DFT results

Q: What does PBEsol give for CsInCl2 [#166]?
A: The volume per atom is 35.7 Å3/atom.

Task: estimate the r2SCAN result for Nb5Sn [#10].
Answer: a-axis length 4.621 angstrom, unit-cell parameter b 3.481 angstrom, unit cell dimension c 7.280 angstrom, D_calc 8.720 g/cc, average nearest-neighbor distance 2.846 angstrom and mean nearest-neighbour (NN) distance of tin for a coordination number of 14 3.092 angstrom

Task: estimate the r2SCAN+SOC result for mercuric molybdate [#15] (ε_biax = +2.4% in the (100) plane, all other strains zero).
Answer: theoretical bandgap energy 2.61 eV

Task: estimate the rSCAN result for Zr2CO [#51] (using the Zr2CN cell parameters).
Answer: theoretical bandgap energy 0.00 eV

Q: What does r2SCAN give for BaPdAu2 [R-3m]?
A: The lowest zone-centre optic mode frequency (negative when imaginary) is 52.26 cm^-1.

Task: estimate the r2SCAN result for Pb2TeCl2 [#164].
Answer: electron effective mass 0.30 m0

Q: What does HSE06+D3(BJ) give for Tl2O2ClI [#25]?
A: The theoretical bandgap energy is 0.72 eV.

Q: What does HSE06 give for Pb3ZnS3Te [#160]?
A: The lowest zone-centre optic mode frequency (negative when imaginary) is 33.71 cm^-1.

Q: What does PBEsol give for Ti4Bi2Sb5As [Amm2] (-2.4% biaxial strain in the (010) plane)?
A: The lowest zone-centre optic mode frequency (negative when imaginary) is 64.69 cm^-1.

Task: estimate the HSE06 result for Cu2Al2SeS3 [#5] (under uniaxial strain of -1% in the [010] direction).
Answer: lowest zone-centre optic mode frequency (negative when imaginary) 72.95 cm^-1

Task: estimate the HSE06 result for MgTi2Rh [#99] (pressurized to 6 GPa) (remark: without LO-TO splitting).
Answer: top zone-centre optical mode 344 cm^-1

Q: What does r2SCAN+SOC give for WRhPt [#44]?
A: The formation energy is -0.29 eV per atom.

Task: estimate the SevenNet-0 (machine-learned potential) result for NaCaAsO4 [#82].
Answer: Voigt–Reuss–Hill shear modulus 12.89 GPa, Young's modulus (Voigt–Reuss–Hill average) 34.63 GPa, elastic stiffness c11 59.50 GPa, elastic stiffness c12 29.49 GPa, elastic stiffness c13 29.40 GPa and elastic stiffness c33 42.25 GPa

Q: What does PBEsol+D3(BJ) give for Al5P4As [#44]?
A: The theoretical bandgap energy is 1.24 eV.

Task: estimate the MS2 result for inverse Heusler Fe2CoGa (remark: doubtful: it includes the strain energy of another functional's geometry).
Answer: formation energy -0.20 eV per atom

Task: estimate the r2SCAN result for Sr3Ca3Pt3Ag2Au [#5] (+1.2% biaxial strain parallel to (100)).
Answer: volume per atom 26.7 Å3/atom